DFT results

optB88-vdW gives the Pt_Ir defect in Cs3IrO4 in No. 139 (substituted fraction x = 1/4) a total spin moment per cell of 8.942 μB and a maximum site-projected spin moment of 1.014 μB.